Simulation summary

At the PBEsol level, tetragonal BeZnSnSiP4 (I-4) shows an elastic modulus C13 of 60.31 GPa, an elastic modulus C33 of 134.9 GPa, an elastic modulus C44 of 64.93 GPa, a Poisson's ratio (Hill) of 0.247, a longitudinal wave speed c_L in a polycrystal of 6.393 km s⁻¹ and a transverse elastic wave velocity in the polycrystal of 3.705 km s⁻¹.
At the BEEF-vdW level, tetragonal InAl2P2Sb (I-4m2) shows an elastic modulus C13 of 45.02 GPa, an elastic modulus C33 of 93.66 GPa, an elastic modulus C44 of 44.77 GPa, a Poisson's ratio (Hill) of 0.259, an empirically predicted hardness H_V of 5.309 GPa and a longitudinal wave speed c_L in a polycrystal of 5.339 km s⁻¹.
At the PBEsol level, tetragonal HfTiMnNi (P4mm) shows an elastic modulus C13 of 136.4 GPa, an elastic modulus C33 of 254.3 GPa, an elastic modulus C44 of 54.67 GPa, a Poisson's ratio (Hill) of 0.351, a longitudinal wave speed c_L in a polycrystal of 5.058 km s⁻¹ and a transverse elastic wave velocity in the polycrystal of 2.423 km s⁻¹.
At the PBEsol level, tetragonal Co2IrAl3 (P4/mmm) shows an elastic modulus C13 of 140.9 GPa, an elastic modulus C33 of 354.5 GPa, an elastic modulus C44 of 143.9 GPa, a maximum local spin moment of 0.158 μB, a Poisson's ratio (Hill) of 0.258 and a longitudinal wave speed c_L in a polycrystal of 6.421 km s⁻¹.
At the PBEsol level, tetragonal MgGa2PbN4 (I-42m) shows an elastic modulus C13 of 116.0 GPa, an elastic modulus C33 of 210.5 GPa, an elastic modulus C44 of 99.53 GPa, a Poisson's ratio (Hill) of 0.291, a longitudinal wave speed c_L in a polycrystal of 5.907 km s⁻¹ and a transverse elastic wave velocity in the polycrystal of 3.206 km s⁻¹.
At the rVV10 level, trigonal TiVI6 (P-31m) (remark: not the ground state) shows an elastic modulus C13 of 6.52 GPa, an elastic modulus C33 of 38.67 GPa, an elastic modulus C44 of 4.96 GPa, a maximum local spin moment of 2.269 μB and a Poisson's ratio (Hill) of 0.274.
At the HSE06 level, tetragonal Hf3Zn (P4/mmm) shows an elastic modulus C13 of 94.19 GPa, an elastic modulus C33 of 139.3 GPa, an elastic modulus C44 of 102.5 GPa, a Poisson's ratio (Hill) of 0.264, a longitudinal wave speed c_L in a polycrystal of 4.024 km s⁻¹ and a transverse elastic wave velocity in the polycrystal of 2.277 km s⁻¹.
According to rev-vdW-DF2, LiBaBi (P-6m2) has an elastic modulus C13 of 10.27 GPa, an elastic modulus C33 of 55.67 GPa, an elastic modulus C44 of 14.98 GPa, a Poisson's ratio (Hill) of 0.214, a longitudinal wave speed c_L in a polycrystal of 3.033 km s⁻¹ and a transverse elastic wave velocity in the polycrystal of 1.830 km s⁻¹.
According to r2SCAN, rhombohedral MgCrCl6 (R-3) has an elastic modulus C13 of 23.22 GPa, an elastic modulus C33 of 71.87 GPa, an elastic modulus C44 of 22.54 GPa, a maximum local spin moment of 2.470 μB, a Poisson's ratio (Hill) of 0.246 and a longitudinal wave speed c_L in a polycrystal of 4.786 km s⁻¹.
At the PBEsol level, tetragonal MgBeSe2 (I-42d) shows an elastic modulus C13 of 50.86 GPa, an elastic modulus C33 of 71.58 GPa, an elastic modulus C44 of 38.57 GPa, a Poisson's ratio (Hill) of 0.309, a longitudinal wave speed c_L in a polycrystal of 5.087 km s⁻¹ and a transverse elastic wave velocity in the polycrystal of 2.673 km s⁻¹.
According to PBEsol, trigonal MnPt3Ga2 (P-3m1) (remark: not the ground state) has an elastic modulus C13 of 127.3 GPa, an elastic modulus C33 of 267.0 GPa, an elastic modulus C44 of 29.67 GPa, a maximum local spin moment of 3.736 μB, a Poisson's ratio (Hill) of 0.394 and a longitudinal wave speed c_L in a polycrystal of 4.084 km s⁻¹.
According to PBEsol, tetragonal Pd2CuSn (I4/mmm) has an elastic modulus C13 of 156.5 GPa, an elastic modulus C33 of 202.7 GPa, an elastic modulus C44 of 69.30 GPa, a Poisson's ratio (Hill) of 0.376, a longitudinal wave speed c_L in a polycrystal of 4.581 km s⁻¹ and a transverse elastic wave velocity in the polycrystal of 2.044 km s⁻¹.